Within rev-vdW-DF2, the reaction Al(C2H5)2(EtCp)* → Al(C2H5)(EtCp)* + C2H5* on Al-terminated RuAl(100) (remark: this method puts whole depositions too far uphill) is found to have a reaction energy (each species adsorbed separately) of 0.02 eV.
Within r2SCAN+rVV10, Be-doped monoclinic ZrO2 (P21/c) with Be on 9.38% of cation sites and charge-compensating vacancies on 4.69% of O sites (stress-free, one quasi-random Zr29Be3O61 cell) is found to have a mean Bader charge of Be of 1.76 e, a mean Bader charge of Zr of 2.68 e and a mean Bader charge of O of -1.36 e.
Within r2SCAN ΔSCF on r2SCAN+rVV10 geometries, a surface Sb atom (bonded to 3 Ga; level with the surface's top heavy atom; one of 6 alike) of clean (110) surface of GaSb (remark: the substrate's Sb line converged slowly; less sure, as electrons probably drifted into a level that the hole pulls down) is found to have a core-level Sb 3d5/2 binding-energy shift (relative to the substrate's own line) of -0.29 eV and a final-state (screening) part of the Sb 3d5/2 shift (relative to the substrate's own line) of 0.09 eV.
Within transition-state theory with Eckart tunneling on PBE0-D3(BJ)//ωB97X-D3(BJ), the gas-phase ligand exchange WOCl4 + Al(N(CH3)2)3 → WO(N(CH3)2)Cl3 + Al(N(CH3)2)2Cl (remark: not checked against measurements; in ωB97M-V at 300 °C it's limited by collisions, so only an upper bound; overstated, as the saddle lies below the reactants) is found to have a log10 of the rate constant in cm³ molecule⁻¹ s⁻¹ (100 °C, high-pressure limit) of -9.7, a log10 of the rate constant in cm³ molecule⁻¹ s⁻¹ (200 °C, high-pressure limit) of -9.6, a log10 of the rate constant in cm³ molecule⁻¹ s⁻¹ (300 °C, high-pressure limit) of -9.6 and a log10 of the rate constant in cm³ molecule⁻¹ s⁻¹ (400 °C, high-pressure limit) of -9.6.
An O atom (bonded to 4 In; 2.98 Å from the defect) at interstitial H (charge -1; as H on metal; nearest metals In at 1.9 Å, In at 2.2 Å, In at 2.6 Å, In at 3.2 Å and In at 3.3 Å) in amorphous In-Ga-Zn-O (In:Ga:Zn = 10:1:1) was studied in HSE06 on r2SCAN geometries (remark: such values missed their lab check; a learned potential made the glass; usually not the lowest form at this charge), where its quadrupole coupling C_Q of ¹⁷O equals -1.83 MHz.
Within ωB97M-V//ωB97X-D3(BJ), gaseous BH3(SMe2) (name: (dimethyl sulfide)trihydridoboron) is found to have a S 3p share of the orbital emptied by vertical ionization of 53 %, a H 1s share of the orbital emptied by vertical ionization of 27 %, a B 2p share of the orbital emptied by vertical ionization of 13 % and a root-mean-square radius of the orbital emptied by vertical ionization of 1.8 Å.
Within r2SCAN+rVV10, the reaction Ga-O + H2O → Ga-OH + H-O of one molecule with one Ga-O bond in amorphous Ga2O3 (at one 1.82 Å bond picked as typical, with the attacked Ga bonded to 4 O, and the leaving O to 3 Ga at angles of 119° and 133° to the bond) (remark: barely checked against measurements; a learned potential made the glass; other bonds change too; probably about 0.2 eV too low, to judge by coupled cluster on molecules; the search is unsure in glasses with a metal; the attacked bond doesn't fully break) is found to have a transition-state energy (relative to the free gas and the empty glass) of 1.08 eV and an activation barrier (from the molecule's lowest state beside the bond) of 1.95 eV.
Within LAK + Landauer transport, Si substituting for Al at the Σ5 (310)[001] symmetric tilt grain boundary in CsCl-type NiAl (1.29 solute atoms per nm²) (remark: the same calculation in r2SCAN missed its lab check on pure metals' clean boundaries; may not be converged) is found to have a specific resistance added to the clean boundary's of 0.062 fΩ m², a specific resistance of 0.657 fΩ m², a mean electron reflection probability of 39.6 % and a Landauer conductance per area of 0.6028 ×10¹⁵ S/m².
Within r2SCAN+rVV10 with HSE06 band edges, Ga on Hf's site in 1T-HfS2 [P-3m1] (remark: a further charge may be stable; this method missed its lab check) is found to have a highest stable charge of 1 e and a lowest stable charge of -1 e.
Within HISS + transition-state theory with a kT/h prefactor, a regular Si-O bond near the interface of orthorhombic Hf0.5Zr0.5O2(100) on amorphous SiO2 (0.6 Å into the amorphous SiO2 from interface 1, total charge 0, reaction: Si-O + H2 → Si-H + H-O) (remark: one path at one site in one model; may include a change elsewhere in the stack; not checked against measurements) is found to have a log10 of the zero-point-corrected forward rate per second (at 125 °C) of -24.5, a log10 of the zero-point-corrected forward rate per second (at 400 °C) of -9.0, a log10 of the zero-point-corrected reverse rate per second (at 125 °C) of 5.4 and a log10 of the zero-point-corrected reverse rate per second (at 400 °C) of 8.7.
Zr_Sn in cassiterite (tin dioxide) was studied in DFT-r2SCAN, where its distance from the Zr atom to its nearest neighbour, O (charge 0) equals 2.09 Å and its displacement of the Zr atom from the lattice site (charge 0) equals 0.00 Å.
the surface reaction CNH2_ads → NH2_ads + C_ads at the Si-terminated (111) surface of CoSi2 was studied in harmonic transition-state theory on r2SCAN+rVV10//rev-vdW-DF2 (remark: the same calculation in rev-vdW-DF2 missed its lab check on barriers), where its log10 of the forward rate constant in s⁻¹ (200 °C) equals -4.3, its log10 of the forward rate constant in s⁻¹ (300 °C) equals -1.3 and its log10 of the forward rate constant in s⁻¹ (400 °C) equals 0.8.
the gas-phase ligand exchange Rh(C2H4)2Cp + AlH3 → RhH(C2H4)2 + AlH2Cp was studied in transition-state theory with Eckart tunneling on PBE0-D3(BJ)//ωB97X-D3(BJ) (remark: not checked against measurements), where its log10 of the rate constant in cm³ molecule⁻¹ s⁻¹ (100 °C, high-pressure limit) equals -17.8, its log10 of the rate constant in cm³ molecule⁻¹ s⁻¹ (200 °C, high-pressure limit) equals -16.0, its log10 of the rate constant in cm³ molecule⁻¹ s⁻¹ (300 °C, high-pressure limit) equals -15.5 and its log10 of the rate constant in cm³ molecule⁻¹ s⁻¹ (400 °C, high-pressure limit) equals -15.3.
An O atom (neighbours Zn at 2.04 Å (which has 4 O), Zn at 2.04 Å (5 O), In at 2.11 Å (6 O), In at 2.21 Å (6 O)) in amorphous indium zinc oxide with an atomic In:Zn ratio of 1:3 (defect-free, quenched sample 2, 1 eV broadening, energy scale calibrated to ZnO's measured peak) was studied in LAK with a full core hole on r2SCAN geometries (remark: not checked against measurements; a learned potential made the glass), where its peak cross-section of the O K-edge absorption (1st of 2 peaks) equals 0.85 Mb and its peak cross-section of the O K-edge absorption (2nd of 2 peaks) equals 0.94 Mb.
the loss of Cl⁻ from AlCl2 on gas-phase electron attachment to leave neutral AlCl was studied in CCSD(T)//ωB97X-D3(BJ) (remark: not checked against measurements), where its thermochemical threshold energy at 0 K equals -0.57 eV.
grain boundary diffusion of Ni along the Σ5 (310)[001] symmetric tilt grain boundary in fcc Cu was studied in RPBE (remark: the same calculation in r2SCAN missed its lab check), where its migration barrier of the pair of substitutional Ni and a vacancy on Cu sites (along [001]) equals 0.68 eV, its migration barrier of the pair of substitutional Ni and a vacancy on Cu sites (along [1-30]) equals 0.81 eV, its migration barrier of the Ni interstitial or interstitialcy (along [001]) equals 0.40 eV and its migration barrier of the Ni interstitial or interstitialcy (along [1-30]) equals 0.77 eV.
an isolated slab with 5 metal-atom layers built from bulk P21/c ZrO2 in the (111) orientation (at -1.5% biaxial strain, bare) was studied in r2SCAN+rVV10 (remark: not checked against measurements), where its mean bond length in cation layer 1 (counted from the surface, mean of both faces) equals 2.107 Å, its mean bond length in cation layer 2 (counted from the surface, mean of both faces) equals 2.129 Å and its mean bond length in cation layer 3 (counted from the surface, mean of both faces) equals 2.130 Å.
An O atom (bonded to 2 In and 2 Zn; to 2 In and 1 Zn without the defect; 3.56 Å from the defect) at an O vacancy (charge 0; the missing O was bonded to 2 In and 1 Zn; nearest metals In at 1.7 Å, Zn at 1.8 Å, In at 1.9 Å, In at 3.3 Å and Zn at 3.3 Å) in amorphous In-Ga-Zn oxide (In:Ga:Zn = 3:1:1) was studied in HSE06 on r2SCAN geometries (remark: such values missed their lab check; a learned potential made the glass; it may ionize in a larger cell; includes a lasting rearrangement of the glass), where its quadrupole coupling C_Q of ¹⁷O equals 2.79 MHz.
zinc replacing one host atom in the outermost plane of the molybdenum (110) surface was studied in rev-vdW-DF2, where its height of Zn above the clean surface's top atoms equals 0.21 Å, its displacement of Zn from the lattice site equals 0.21 Å, its distance from Zn to the nearest Mo equals 2.81 Å, its Bader charge of Zn equals -0.19 e and its largest displacement of a host atom equals 0.09 Å.
In_Al in Al3N4Y [Cm, #8] (an ordered alloy, on the 2a site with 4 N neighbours at a mean 1.96 Å, with the pure elements as reservoirs) was studied in r2SCAN with HSE06 band edges (remark: a lower state may be missing; not checked against measurements), where its formation energy with Fermi level in mid gap equals 2.45 eV and its most stable charge with Fermi level in mid gap equals 0.00 e.
*AlHCl → *AlH + *Cl on the Al/Ir-terminated IrAl(110) facet was studied in harmonic transition-state theory on r2SCAN+rVV10//rev-vdW-DF2 (remark: the same calculation in rev-vdW-DF2 missed its lab check on barriers; a bond is so stretched that an adsorbate may be little more than its pieces), where its log10 of the forward rate constant in s⁻¹ (200 °C) equals -1.3, its log10 of the forward rate constant in s⁻¹ (300 °C) equals 1.1 and its log10 of the forward rate constant in s⁻¹ (400 °C) equals 2.7.
ZrSi2-type hafnium disilicide (r2SCAN structure, axes c < a < b) was studied in DFT-PBEsol, where its mean Fermi velocity equals 6.69 ×10⁵ m/s.
Within r2SCAN+rVV10, the reaction O-H* + AlCl3 → O-AlCl2* + HCl (first ligand exchange) on hydroxylated monoclinic HfO2(-111), with 2.3 terminal OH and 2.3 bridging OH per nm² (1.31 nm² cell) is found to have a highest occupied level of the slab (before the step, relative to vacuum) of -7.02 eV and a lowest unoccupied level of the slab (before the step, relative to vacuum) of -2.18 eV.
Within r2SCAN + spin-orbit coupling + Boltzmann transport, AlCNb2 MAX phase [P6_3/mmc, #194] (remark: the same calculation in r2SCAN missed its lab check) is found to have a phonon-limited resistivity at 295 K (along a) of 12.1 μΩ cm, a phonon-limited resistivity at 295 K (along c) of 62.6 μΩ cm and a phonon-limited resistivity at 295 K (averaged over directions) of 16.5 μΩ cm.
electron-induced heterolytic cleavage of gas-phase LaS into the La cation and the S anion was studied in PBE0-D3(BJ)//ωB97X-D3(BJ) (remark: not checked against measurements; an atom's spin-orbit lowering may be too small), where its thermochemical threshold energy at 0 K equals 9.20 eV.
Within scalar-relativistic Hartree-Fock, a neutral B atom interacting with a neutral Os atom in vacuum (lowest electronic state found, relative to the separate atoms) (remark: not checked against measurements; lacks spin-orbit coupling, which matters here) is found to have an interaction energy (0.7 Å apart) of 192.5 eV, an interaction energy (0.8 Å apart) of 113.6 eV, an interaction energy (0.9 Å apart) of 68.36 eV, an interaction energy (1 Å apart) of 41.00 eV, an interaction energy (1.1 Å apart) of 23.65 eV and an interaction energy (1.2 Å apart) of 13.17 eV.
Co_Ga in wurtzite gallium nitride (charge -1, spin 3/2, about C3v symmetry, nucleus: N with 3 Ga at 1.91 Å and 1 Co at 2.03 Å, 2.03 Å from the atom with the most spin, mean of 4 alike) was studied in DD-PBE0 on HSE06 geometries, where its isotropic ¹⁴N hyperfine coupling a equals 4.75 MHz, its axial ¹⁴N hyperfine coupling b (A∥ = a + 2b) equals 0.91 MHz, its quadrupole coupling eQVzz/h of ¹⁴N equals -1.10 MHz and its net spin on the atom (in its Voronoi cell) equals 0.068 electrons.
gaseous Ir(C5Me5)(CO)2 (name: dicarbonyl(pentamethylcyclopentadienyl)iridium) was studied in PBE0-D3(BJ)//ωB97X-D3(BJ) (remark: not checked against measurements), where its vertical ionization energy equals 6.84 eV and its adiabatic ionization energy equals 6.67 eV.
Ag_Nb in niobium [Im-3m, #229] was studied in DFT-r2SCAN, where its relaxation volume (216-site supercell) equals -1.2 Å³, its distance from the defect atom to the nearest Nb atom equals 2.91 Å and its Bader charge of the Ag defect atom equals -1.10 e.
A Zn atom (bonded to 4 O; 3.40 Å from the defect) at an O vacancy holding one H (charge +1; as H on metal; the missing O was bonded to 3 In and 1 Zn; nearest metals Zn at 1.8 Å, In at 2.2 Å, In at 2.4 Å, In at 2.6 Å and In at 3.2 Å) in amorphous In-Ga-Zn-O (In:Ga:Zn = 2:1:2) was studied in DFT-r2SCAN (remark: such values missed their lab check; a learned potential made the glass), where its quadrupole coupling C_Q of ⁶⁷Zn equals 37.9 MHz and its field-gradient asymmetry η equals 0.36.
Within HSE06 on r2SCAN geometries, an In atom (bonded to 6 O at 2.05 to 2.27 Å) in amorphous In-Ga-Zn-O (In:Ga:Zn = 3:2:1) (defect-free, quenched sample 1) (remark: such values missed their lab check, which had only other elements; a learned potential made the glass) is found to have a quadrupole coupling C_Q of ¹¹⁵In of 214 MHz.
Within ωB97M-V//ωB97X-D3(BJ), the dissociation of gas-phase InO(OH)⁺ into In(OH)⁺ and O (remark: not checked against measurements) is found to have a dissociation energy at 0 K of 2.21 eV.